First-principles data

Compound; Symmetry; System; Method; Remark; Result
hexagonal barium platinum gold arsenide Ba2PtAuAs2; P-6m2, hexagonal; (11-20) face, 4.4 Å film; GGA-PBEsol; -; density of states N(E) averaged over approximately EF ± 0.2 eV 0.381 states/eV per atom
β-cobalt metal; -; (110) face, 6.1 Å film; GGA-PBE; -; "density of states N(E) averaged over approximately EF ± 0.2 eV 1.162 states/eV per atom; degree of spin polarisation around EF -75.85 %; maximum site-projected spin moment 1.841 μ_B"
In3GaAl2Sb6; Cm; neutral Sb vacancy (site 2 of 6), 36-atom cell; GGA-PBEsol; -; "mean radial shift ⟨Δr⟩ of the defect's first neighbours (negative if inward) -0.717 Å; maximum displacement of a host atom from its unrelaxed position 2.873 Å"
cubic intermetallic IrSn2; Fm-3m, cubic; -; DFT-LDA; -; density of states N(E) averaged over approximately EF ± 0.4 eV 0.418 states/eV per atom
rutile VO2; P42/mnm; neutral B interstitial, 24-atom cell; GGA-PBEsol; -; "density of states N(E) averaged over approximately EF ± 0.4 eV 0.437 states/eV per atom; degree of spin polarisation around EF 63.26 %; net μ_spin per cell 10.97 μ_B; maximum site-projected spin moment 1.062 μ_B"
monoclinic tetratantalum hafnium pentacarbide; C2/m, monoclinic; neutral H interstitial, 30-atom cell; GGA-PBE; -; density of states N(E) averaged over approximately EF ± 0.4 eV 0.274 states/eV per atom
Sn2AsBr; Pmn21; sheet, 2 layers; vdW-DF-cx; -; electron affinity (EA) 4.8 eV
triclinic HgSbS3; P-1, triclinic; two-dimensional structure, 2 layers; HSE06@PBE; -; electron affinity (EA) 4.9 eV
monoclinic Ga2S3; Cc; (010) surface, 6.4 Å film; GGA-PBE; doubtful: it includes the strain energy of another functional's geometry; surface energy 0.4 J/m^2
HfMn3Fe3Ge6; P2; -; PET-OMat-S (machine-learned potential); -; E_f -0.3 eV atom⁻¹
WSi2; -; (001) film, about 12 Å thick; GGA-PBE; -; density of states N(E) averaged over approximately EF ± 0.2 eV 0.511 states/eV per atom
tetragonal scandium aluminum nitride ScAlN2; P4/mmm, tetragonal; (110) face, 6.4 Å film; HSE; -; ionization potential (IP) 4.2 eV